Q: What does hybrid DFT (HSE06) give for wurtzite Al0.67Sc0.33N with substitutional Be (2.08% of cations) and substitutional O (2.08% of anions) (zero external stress, random alloy modelled by one Al31Sc16BeN47O SQS, no domain walls) (remark: not checked against measurements)?
A: The piezoelectric constant e33 is 2.57 C/m², the piezoelectric constant e31 is -0.69 C/m², the piezoelectric constant e15 is -0.22 C/m² and the piezoelectric constant e31,f of a clamped film is -2.32 C/m².

Task: estimate the DFT (LDA) result for wurtzite AlN with Mg on 4.17% of the cation sites and Hf on 4.17% of the cation sites (stress-free, one quasi-random Al44Mg2Hf2N48 cell, single domain) (remark: not checked against measurements).
Answer: piezoelectric constant e33 1.85 C/m², piezoelectric constant e31 -0.69 C/m², piezoelectric constant e15 -0.35 C/m² and piezoelectric constant e31,f of a clamped film -1.36 C/m²

Q: What does DFT-PBEsol give for La-doped wurtzite AlN with La on 8.33% of cation sites ((0001) film, +1% biaxial strain, one Al44La4N48 SQS, single-domain) (remark: not checked against measurements)?
A: The piezoelectric constant e33 is 1.82 C/m², the piezoelectric constant e31 is -0.59 C/m², the piezoelectric constant e15 is -0.39 C/m² and the piezoelectric constant e31,f of a clamped film is -1.26 C/m².

Q: What does r²SCAN+rVV10 give for Gd-doped wurtzite AlN with Gd on 8.33% of cation sites ((0001) film, 0% biaxial strain, one Al44Gd4N48 SQS, single-domain) (remark: not checked against measurements)?
A: The piezoelectric constant e33 is 1.61 C/m², the piezoelectric constant e31 is -0.64 C/m², the piezoelectric constant e15 is -0.35 C/m² and the piezoelectric constant e31,f of a clamped film is -1.19 C/m².